crystal & symmetry & functional & result \\
\hline
orthorhombic lanthanum tantalate(010) surface & - & the study of adsorption in HSE06 (starting from r2SCAN's structures) & HSE06 adsorption energy of OH 2.28 eV \\
HfMoSb4(010) surface & Cm, No. 8 & r2SCAN+rVV10 & workfunction 4.52 eV \\
ScSbS3 & Pnma, No. 62 & the study of doping limits (r2SCAN+rVV10, against HSE06's band edges) & n-type doping limit below the CBM 0.37 eV; p-type Fermi level limit above E_v 0.55 eV; doping limit (lesser of n-type and p-type) 0.37 eV \\
Sc3InO2(101) surface & Pmmn, No. 59 & r2SCAN+rVV10 & surface energy γ 1.14 J/m2 \\